DFT results

Br₄HgMg₃S₂ (C2/m) by HSE06 -> magnetization M 0.0 μB per atom